Computed values

1. NiAl (Pm-3m), randomly placed Mg atoms on Al sites, 6.1 per 100 lattice sites, or 12% of the Al sites: GGA-PBEsol shortest distance from Mg to the nearest Mg 2.83 Å, shortest distance from Mg to the nearest Al 2.83 Å, shortest distance from Mg to the nearest Ni 2.47 Å, shortest distance from Al to the nearest Al 2.82 Å, shortest distance from Al to the nearest Ni 2.39 Å, shortest distance from Ni to the nearest Ni 2.68 Å
2. amorphous Ge2As3Se5 with one added Mo atom, Fermi level in the centre of the gap: HSE06 on r2SCAN geometries (remark: not checked against measurements; a learned potential made the glass; no lower charge was tried; the guest binds to a flaw of the glass in some cells) most stable charge state 0.00 e
3. bare GaAs(110) surface with no adsorbates, band of the antisymmetric C-H stretch of CH3 bonded to N (the lower in wavenumber of 2 such; 2 modes per cell) at the reacting site after the step SiMe3(NMe2) → SiMe3* + NMe2*, 1.4 nm² surface cell: GGA-PBEsol (remark: not checked against measurements; the product may have lower forms) infrared intensity (per cell, field normal to the surface) 62 km/mol
4. Ru(0001) (clean), band of the bend of CH bonded to two C (mixed with the bend of CH bonded to two C and Ru; one mode per cell) at the reacting site before the step C5H5* + H* → CpH (earlier: CpH dissociates at a bond to H), 1.0 nm² surface cell: GGA-PBEsol (remark: not checked against measurements) infrared intensity (per cell, field normal to the surface) 0.2 km/mol